Task: estimate the r2SCAN result for BiRh in Pnma, no. 62.
Answer: colour CIELAB (L*) 76, colour CIELAB (a*) 1, colour CIELAB (b*) 3 and colour CIELAB (C*) 3

Task: estimate the r2SCAN result for Pt5RuHf2 in Pbam, no. 55.
Answer: colour CIELAB (L*) 77, colour CIELAB (a*) -1, colour CIELAB (b*) -2 and colour CIELAB (C*) 2

Task: estimate the r2SCAN result for Sn2CuLi2 in I41/amd, no. 141.
Answer: colour CIELAB (L*) 65, colour CIELAB (a*) 0.00, colour CIELAB (b*) -14 and colour CIELAB (C*) 14

Task: estimate the r2SCAN result for Sc3OsC4 in Immm.
Answer: colour CIELAB (L*) 73, colour CIELAB (a*) 0.00, colour CIELAB (b*) 3 and colour CIELAB (C*) 3

Q: What does r2SCAN give for Pt5ScGe in P4/mmm, no. 123?
A: The colour CIELAB (L*) is 83, the colour CIELAB (a*) is 0.00, the colour CIELAB (b*) is -3 and the colour CIELAB (C*) is 3.

Q: What does r2SCAN give for Ca3Pd7P4 in C2/m?
A: The colour CIELAB (L*) is 72, the colour CIELAB (a*) is 0.00, the colour CIELAB (b*) is 3 and the colour CIELAB (C*) is 3.

Task: estimate the r2SCAN+rVV10 result for CdYb2Sb2 in Cmc21, no. 36.
Answer: colour CIELAB (L*) 68, colour CIELAB (a*) 0.00, colour CIELAB (b*) -10 and colour CIELAB (C*) 10

Q: What does r2SCAN give for Y3Ta2N6 in I4/mmm?
A: The colour CIELAB (L*) is 55, the colour CIELAB (a*) is -1, the colour CIELAB (b*) is -12 and the colour CIELAB (C*) is 12.

Q: What does r2SCAN give for TiYBa2O6 in Fm-3m, no. 225?
A: The colour CIELAB (L*) is 37, the colour CIELAB (a*) is 0.00, the colour CIELAB (b*) is -5 and the colour CIELAB (C*) is 5.

Q: What does r2SCAN give for NbZrHf2N in P4/mmm, no. 123?
A: The colour CIELAB (L*) is 78, the colour CIELAB (a*) is 2, the colour CIELAB (b*) is 5 and the colour CIELAB (C*) is 5.

Q: What does r2SCAN give for Ga2Sc5Ge2 in Cmce, no. 64?
A: The colour CIELAB (L*) is 73, the colour CIELAB (a*) is 5, the colour CIELAB (b*) is 3 and the colour CIELAB (C*) is 6.

Q: What does r2SCAN give for AlGa5La2 in Amm2, no. 38?
A: The colour CIELAB (L*) is 84, the colour CIELAB (a*) is 2, the colour CIELAB (b*) is 4 and the colour CIELAB (C*) is 5.

Task: estimate the r2SCAN result for Hf4CN in I41md, no. 109.
Answer: colour CIELAB (L*) 71, colour CIELAB (a*) 1, colour CIELAB (b*) 6 and colour CIELAB (C*) 6

Task: estimate the r2SCAN result for Co2TmGe2 in I4/mmm, no. 139.
Answer: colour CIELAB (L*) 71, colour CIELAB (a*) 4, colour CIELAB (b*) -2 and colour CIELAB (C*) 4

Task: estimate the r2SCAN result for Mg5RuZn6 in Cmmm.
Answer: colour CIELAB (L*) 85, colour CIELAB (a*) 2, colour CIELAB (b*) 0.00 and colour CIELAB (C*) 2

Task: estimate the r2SCAN result for Mn5VTi4 in P4/mmm, no. 123.
Answer: colour CIELAB (L*) 74, colour CIELAB (a*) 1, colour CIELAB (b*) -2 and colour CIELAB (C*) 2

Q: What does r2SCAN give for ZnZr in Pm-3m, no. 221?
A: The colour CIELAB (L*) is 80, the colour CIELAB (a*) is -3, the colour CIELAB (b*) is 5 and the colour CIELAB (C*) is 6.

Task: estimate the r2SCAN result for MoW6V in Cmmm, no. 65.
Answer: colour CIELAB (L*) 79, colour CIELAB (a*) 1, colour CIELAB (b*) 2 and colour CIELAB (C*) 3

Task: estimate the r2SCAN+rVV10 result for ZrTiTe4 in P2/m.
Answer: colour CIELAB (L*) 63, colour CIELAB (a*) 8, colour CIELAB (b*) -3 and colour CIELAB (C*) 8

Task: estimate the r2SCAN result for ZnV in Cmme, no. 67.
Answer: colour CIELAB (L*) 79, colour CIELAB (a*) -2, colour CIELAB (b*) -2 and colour CIELAB (C*) 3

Q: What does r2SCAN give for Al2Au6Pd in C2/m, no. 12?
A: The colour CIELAB (L*) is 83, the colour CIELAB (a*) is 3, the colour CIELAB (b*) is 8 and the colour CIELAB (C*) is 9.

Q: What does r2SCAN give for Zn2SiAs3 in Imm2?
A: The colour CIELAB (L*) is 63, the colour CIELAB (a*) is 11, the colour CIELAB (b*) is -1 and the colour CIELAB (C*) is 11.

Q: What does r2SCAN give for Zn3Rh2Sr4 in C2/m, no. 12?
A: The colour CIELAB (L*) is 74, the colour CIELAB (a*) is -1, the colour CIELAB (b*) is 4 and the colour CIELAB (C*) is 4.

Q: What does r2SCAN give for BiSn4Sr3 in I4/mcm, no. 140?
A: The colour CIELAB (L*) is 78, the colour CIELAB (a*) is 2, the colour CIELAB (b*) is 3 and the colour CIELAB (C*) is 4.